TmAgTe2 [P-421m] by r²SCAN+SOC => max. atomic spin moment ms 1.571 μB, largest orbital moment magnitude on any atom 1.032 μB
triclinic HgGaBr₄ [P1̄] by r²SCAN+rVV10 => electron band mass 1.21 m_0
tetragonal MgGe₅O₆ [P4mm], at 3 GPa by r²SCAN+rVV10 => mean atomic volume 13 Å^3/atom
C12H14N4O2 [P21/c] by HSE06+D3 => distance from carbon to the closest atom in its first coordination shell 1.077 angstrom, longest C bond length in the first coordination shell 1.447 angstrom
Ag7Cu [P4/mmm] by r²SCAN => mean atomic volume 17 Å^3/atom
orthorhombic CH₄N₂O [P2₁2₁2], at 1 GPa by r²SCAN+D3(BJ) => mean atomic volume 7 Å^3/atom
monoclinic K₆H₄ClF [C2/m] by r²SCAN+D3(BJ) (remark: doubtful) => direction-averaged hole mass mh (harmonic mean) 3.149 m_0
tetragonal RbBrF [I4/mmm] by GGA-PBEsol => lowest Γ-point phonon frequency excluding acoustic modes (imaginary reported as negative) 43.10 cm^-1, mean electronic dielectric constant ε∞ 2.864, directionally averaged long-wavelength refractive index 1.692, birefringence Δn (ne − no) 0.436